DFT results

LaZn2Al2 [I4/mmm, tetragonal] by DFT-r2SCAN → 5d orbital population per La atom (occupied states) 2.5, occupied La 5d band centre relative to E_F -2.05 eV, 4f orbital population per La atom (occupied states) 0.1, occupied La 4f band centre relative to E_F -1.52 eV, 3d orbital population per Zn atom (occupied states) 9.9, occupied Zn 3d band centre relative to E_F -7.52 eV
lanthanum monotelluride (LaTe) [P6_3/mmc, hexagonal] by r2SCAN+rVV10 → solar-weighted absorptance of an optically thick sample 62 %, daylight transmission at 10 nm thickness 68 %, energy width ΔE of the hyperbolic window 0.00 eV, absorptive part ε_2 of the interband dielectric function averaged from 800 to 2500 nm 21